Simulation summary

Q: What does HSE06 on r2SCAN geometries give for an O atom (bonded to 4 Zn; 2.69 Å from the defect) at interstitial H (charge -1; as a hydroxyl; nearest metals Zn at 2.4 Å, Zn at 2.6 Å, Zn at 2.7 Å, Zn at 2.7 Å and Zn at 2.7 Å) in amorphous GaZnO_x (Ga/Zn = 1/5) (remark: such values missed their lab check; a learned potential made the glass; metals trap two of the electrons, and in HSE06 such forms are almost never as stable as charge +1; includes a lasting rearrangement of the glass)?
A: The ¹⁷O QCC (C_Q) is 3.50 MHz.

Q: What does r²SCAN give for an O atom (bonded to 1 Ga and 2 Zn at 1.88 to 1.92 Å) in amorphous GaZnO_x (Ga/Zn = 1/1) (undefected host, quenched structure no. 6) (remark: such values missed their lab check; a learned potential made the glass)?
A: The ¹⁷O QCC (C_Q) is 4.34 MHz and the quadrupolar asymmetry parameter η_Q is 0.66.

Task: estimate the LAK on r2SCAN geometries result for an O atom (bonded to 2 In and 1 Ga; to 1 In and 2 Ga without the defect; 2.57 Å from the defect) at an O vacancy holding one H (charge -1; as H on metal; the missing O was bonded to 3 Ga; nearest metals Ga at 1.9 Å, Ga at 2.2 Å, Ga at 2.5 Å, Ga at 2.5 Å and Ga at 2.9 Å) in amorphous InGaO_x (In/Ga = 1/2) (remark: such values missed their lab check; a learned potential made the glass; metals trap two of the electrons, and in HSE06 such forms are almost never as stable as charge +1; includes a lasting rearrangement of the glass; the sign means little, as η is near 1).
Answer: ¹⁷O QCC (C_Q) 3.31 MHz

Q: What does r²SCAN give for an O atom (bonded to 4 In; to 3 In without the defect; 3.16 Å from the defect) at an O vacancy with one H 2.9 Å away (charge -1; as H on metal; the missing O was bonded to 2 Ga and 1 Zn; the metals nearest to the vacant site are In at 2.1 Å, In at 2.1 Å, Zn at 2.2 Å, Zn at 3.3 Å and Ga at 3.4 Å) in amorphous 2:1:2 indium-gallium-zinc oxide (remark: such values missed their lab check; a learned potential made the glass; it may ionize in a larger cell; metals trap two of the electrons, and in HSE06 such forms are almost never as stable as charge +1; includes a lasting rearrangement of the glass)?
A: The ¹⁷O QCC (C_Q) is 3.00 MHz and the quadrupolar asymmetry parameter η_Q is 0.32.